Computed values

Formula; System; Functional; Remark; Transition-state energy (relative to the separated reactants) [eV]; Activation barrier (from the adsorbed state) [eV]
a-HfO2 slab with 6.7 surface OH per nm²; "reaction Hf(NMe2)4 → HfC8H24N4(H)* (in which the surface's O-H bond parts, with what it took from the surface in brackets; Hf(NMe2)4 = tetrakis(dimethylamido)hafnium) at a full inhibitor layer of HCOOH (bound by HCOOH + OH* → CHO2* + H2O; 6.7 per nm²), less one molecule per cell,, 1.19 nm² surface unit cell"; optB88-vdW//r2SCAN+rVV10; "not checked against measurements; an unconfirmed saddle; one patch of a glass that a learned potential made"; -0.45; 0.96